Simulation summary

DD-RSH-CAM predicts that the point defect H_i in O4SnTi [Cm, no. 8] (remark: further charges may be stable) has a transition level below conduction band (+1/0) of 1.22 eV. r2SCAN predicts that InTe8Ti4 [R-3m, no. 166] has a Curie temperature of 46 K, a mean field temperature of 69 K and a Curie Weiss temperature of 69 K. r2SCAN predicts that O6ScSr2Zr [C2/m, no. 12] has a spin wave stiffness of 931 meV Å² and an exchange stiffness of 2.7 pJ/m. r2SCAN+SOC gives CrNi6Rh2 [C2/m, no. 12] an orbital moments (spins along [3 0 −1], Cr) of 0.012 μB, an orbital moments (spins along [3 0 −1], Rh) of 0.049 μB, an orbital moments (spins along b, Cr) of 0.005 μB and an orbital moments (spins along b, Rh) of 0.048 μB. r2SCAN with HSE06 band edges gives the point defect Mn_Ti in pyrochlore O7Ti2Tm2 (at the defect's most favorable μ limit) (remark: further charges may be stable) a formation energy with Fermi level in mid gap of 0.04 eV. r2SCAN with HSE06 band edges predicts that Si on Li's site in NaLi3SiO4 [I41/a] (site 16f at 0.03 0.09 0.56, in the growth that favours it most) (remark: further charges may be stable) has a formation energy with Fermi level at valence band top (charge +1) of -0.46 eV. r2SCAN+rVV10 predicts that Cs4I13OsPr6 [C2/m, no. 12] has an energy of formation of -1.54 eV/atom. r2SCAN predicts that the Vac_Ge–Vac_Ge complex in diamond-cubic Ge [Fd-3m, no. 227] has a binding energy (positive if they attract) (v_Ge(-2) + v_Ge(-1) → v_Ge–v_Ge(-3)) of 1.17 eV and a binding energy (positive if they attract) (v_Ge(-2) + v_Ge(-2) → v_Ge–v_Ge(-4)) of 0.93 eV. r2SCAN+SOC predicts that Li2MnS4Sc [P2/m, no. 10] has a magnetic anisotropy constant of 0.043 MJ/m³, a magnetic anisotropy energy of 0.036 meV per magnetic atom, a magnetic anisotropy field of 0.31 T, a magnetic hardness parameter of 0.68 and a bound on the energy product of 23 kJ/m³. DD-RSH-CAM predicts that the point defect Vac_Cu in Cu2In2S5Zn [Cm, no. 8] (site at 0.2 0 0.2, multiplicity 2, Wyckoff letter a) has a transition level above valence band (0/-1) of 0.81 eV and a transition level below conduction band (0/-1) of 0.85 eV. r2SCAN+rVV10 with HSE06 band edges predicts that a SrO (100)/Bi2SiO5 (110) heterostructure (remark: this method missed its lab check) has a conduction offset (film less substrate) of 1.47 eV. r2SCAN predicts that AsPSnZn [R3m, no. 160] has a rms displacement along one axis at 298 K (Zn) of 0.110 Å, a rms displacement along one axis at 298 K (Sn) of 0.099 Å, a rms displacement along one axis at 298 K (As) of 0.097 Å and a rms displacement along one axis at 298 K (P) of 0.098 Å. r2SCAN gives Ca6MgRh2 [Immm] a plasma frequency of 1.90 eV, a rms Fermi velocity of 2.75 ×10⁵ m/s, a resistivity times mean free path of 40.5 ×10⁻¹⁶ Ω m², a lowest plasma frequency of 1.72 eV, a highest plasma frequency of 2.05 eV and a resistivity times mean free path along best axis of 34.5 ×10⁻¹⁶ Ω m². r2SCAN+rVV10 predicts that AlGaAs2 (001) [zincblende (100)] with a LaYO3 (100) overlayer has a work of separation of 1.46 J/m² and an interface dipole of -2.05 eV. r2SCAN predicts that Zr2CrSi2 [P4/mbm] (remark: With all its spins parallel, the crystal lies 13 meV per spin above this order in r2SCAN, which is far less than in the model. So its spins don't follow the model, and none of these values can be relied on) has a Curie Weiss temperature of -18 K. r2SCAN predicts that the 197Au Mössbauer spectrum of AuCa2Pt [Amm2, no. 38] has a quadrupole splitting (Au) of 1.94 mm/s, a field gradient Vzz (Au) of 16.8 ×10²¹ V/m² and a field gradient's asymmetry (Au) of 0.73. r2SCAN gives Au2Cu [I4/mmm, no. 139] a quadrupole coupling size (Au) of 55.8 MHz and a highest NQR line (Au) of 27.9 MHz. r2SCAN+SOC gives Co2S3 [R-3, no. 148] a magnetic anisotropy constant of 0.12 MJ/m³ and a magnetic anisotropy energy of 0.12 meV per magnetic atom. r2SCAN predicts that IMnO2 [R-3m, no. 166] has a Neel temperature of 241 K, a mean field temperature of 308 K, a Curie Weiss temperature of 233 K and a magnon bandwidth of 47 meV. r2SCAN predicts that NaPO3 [P-1] (at 300 K) has a lattice thermal conductivity within one 100 nm grain (a) of 3.1 W/(m K) and a lattice thermal conductivity within one 100 nm grain (b) of 1.2 W/(m K). r2SCAN gives BiPdIrO6 [P42nm] a field gradient Vzz (Ir) of 22.5 ×10²¹ V/m² and a field gradient's asymmetry (Ir) of 0.83. r2SCAN+rVV10 gives the interface between TiN (001) and LiTaO3 (11−20) (lithium niobate type) (remark: this method failed a lab check: a work of adhesion's change between two substrates) a work of separation of 1.46 J/m², a work of adhesion (at most twice the metal's surface energy) of 1.46 J/m² and a contact angle of 100 degrees. r2SCAN predicts that the 197Au Mössbauer spectrum of AuCu3Sc2 [P4mm, no. 99] has a quadrupole splitting (Au) of -1.84 mm/s, a field gradient Vzz (Au) of -17.4 ×10²¹ V/m² and a field gradient's asymmetry (Au) of 0.00. r2SCAN+SOC gives AlNi5Pt6 [C2/m, no. 12] an orbital moments (spins along b, Al) of -0.006 μB and an orbital moments (spins along [0.12 0 1], Al) of -0.001 μB.